According to TASK, a C dangling bond (backed by three Si, a C adatom over a second-layer C) with added H near the interface of SiO2 on the polar faces of 4H-SiC (0.4 Å into the amorphous SiO2 from interface 1, the Si face, (0001), of 4H-SiC against SiO2) (remark: one site in one model; one charge is only metastable; a lower structure may be missing; the same calculation in HSE06 missed its lab check) has a transition level above valence band of 4H-SiC (+1/0) of -0.46 eV.
According to TASK, an interface-adjacent O vacancy in the Al2O3/4H-SiC(0001) heterostructure (4.3 Å into the amorphous Al2O3 from interface 2, the C face, (000-1), of 4H-SiC against Al2O3, at a site bonded to 3 Al) (remark: one site in one model; a metastable level in HSE06; the same calculation in HSE06 missed its lab check) has a transition level above valence band of 4H-SiC (+1/0) of 1.36 eV.